m-phase Hf₀.₅Zr₀.₅O₂ (P21/c) containing zinc at 6.25% and tungsten at 6.25% of all cations, zero pressure, one Hf₁₄Zr₁₄Zn₂W₂O₆₄ SQS
functional: r2SCAN+rVV10
mean BEC of Zn: 2.57 e
mean BEC of Hf: 5.22 e
mean BEC of Zr: 5.29 e
mean BEC of W: 6.83 e
mean BEC of O: -2.59 e